{"formula": "tetragonal Y₅PtCu₂", "sg": "I4/mcm, No. 140", "xc": "DFT-r2SCAN", "field gradient Vzz (Pt) [×10²¹ V/m²]": -10.6, "field gradient's asymmetry (Pt)": 0.00}
{"formula": "tetragonal TiAu", "sg": "P4/mmm, No. 123", "xc": "DFT-r2SCAN", "field gradient Vzz (Au) [×10²¹ V/m²]": -19.7, "field gradient's asymmetry (Au)": 0.00}
{"formula": "tetragonal WPdPt₆", "sg": "P4/mmm, No. 123", "xc": "DFT-r2SCAN", "field gradient Vzz (W) [×10²¹ V/m²]": -1.14}
{"formula": "rhombohedral TaW₂Se₄S₂", "sg": "R3m, No. 160", "xc": "r2SCAN+rVV10", "field gradient Vzz (Ta) [×10²¹ V/m²]": -15.1, "field gradient's asymmetry (Ta)": 0.00, "quadrupole coupling size (Ta) [MHz]": 1155, "highest NQR line (Ta) [MHz]": 248}